First-principles data

Q: What does HSEsol give for ScLuY<sub>6</sub>O<sub>2</sub> (Fm-3m, No. 225)?
A: The computed band-gap energy is 0.00 eV.

Task: estimate the r2SCAN meta-GGA result for AuLaBa<sub>2</sub>O<sub>6</sub> (Fm-3m, No. 225).
Answer: computed band-gap energy 2.33 eV

Task: estimate the HSE12s result for AlInNb2O8 (Cm).
Answer: computed band-gap energy 5.02 eV

Q: What does HSE06 hybrid DFT give for NiSrGe<sub>2</sub> (R-3m, No. 166)?
A: The computed band-gap energy is 0.00 eV.

Task: estimate the BEEF-vdW result for InCo<sub>3</sub>N (Pm-3m, No. 221).
Answer: computed band-gap energy 0.00 eV

Task: estimate the HSE06 hybrid DFT result for Sn<sub>2</sub>AuCu<sub>2</sub>Ag (I4mm, No. 107) (+5.4% shear strain between [110] and [001]).
Answer: computed band-gap energy 0.00 eV

Q: What does rev-vdW-DF2 give for Cd<sub>4</sub>Sr (I4/mmm, No. 139)?
A: The computed band-gap energy is 0.00 eV.

Task: estimate the WC result for GaAl5N5P (P3m1) (+2% biaxial strain in the (0001) plane).
Answer: computed band-gap energy 0.00 eV

Q: What does HSEsol give for Sr<sub>4</sub>AsBiO (I4mm, No. 107)?
A: The computed band-gap energy is 1.65 eV.

Q: What does HSE06 hybrid DFT give for ordered Sr<sub>0.75</sub>Ca<sub>0.25</sub>O<sub>2</sub> (P2, No. 3)?
A: The computed band-gap energy is 5.11 eV.

Task: estimate the r2SCAN+D3(BJ) result for Bi2ScAlO6 (R3) (+0.75% biaxial strain in the (0001) plane).
Answer: computed band-gap energy 3.45 eV

Task: estimate the HSE06 hybrid DFT result for ordered Sn<sub>0.375</sub>Ge<sub>0.25</sub>Si<sub>0.375</sub> (P3m1, No. 156) (at 1.5 GPa).
Answer: computed band-gap energy 0.00 eV

Task: estimate the HISS+SOC result for TiAl2Si (I4/mmm) (on the lattice of ZrAl2Si).
Answer: computed band-gap energy 0.00 eV

Q: What does DFT (PBEsol) give for HfBaSbP (Cm, No. 8)?
A: The computed band-gap energy is 0.00 eV.

Task: estimate the HSE06 hybrid DFT result for CuBeSb (R-3m, No. 166).
Answer: computed band-gap energy 0.00 eV

Task: estimate the HSE06 hybrid DFT result for Cr<sub>2</sub>SrC<sub>2</sub> (I4/mmm, No. 139) (+0.5% biaxial strain in the (001) plane).
Answer: computed band-gap energy 0.00 eV